Simulation summary

At the r²SCAN level, O solute atom at the Σ3 (112) symmetric tilt grain boundary about [1-10] in fcc Al (A = 0.78 nm² per solute) (remark: not checked against measurements) shows a FS segregation energy with the solute in its most stable site on either fracture surface, interstitial site in bulk Al as zero (negative = bound) of -0.84 eV.

At the r²SCAN level, H at the coincidence interface of Al(111) with Al2-terminated α-Al2O3(0001) (one solute atom per 0.83 nm², matched at 3:1 surface cells, rotated by 30°, Al2O3 strained by 2.8% and 2.8%) (remark: not checked against measurements; an idealized interface, with no sites tried inside the Al2O3; the interface's composition is only metastable; the fracture surfaces are metastable; may not be fully relaxed; the host has moments that may be an artifact; the conductor would break within itself first) shows a fracture-surface segregation energy of an interstitial solute relative to bulk Al, solute on the Al<sub>2</sub>O<sub>3</sub> side (negative if bound) of -1.88 eV.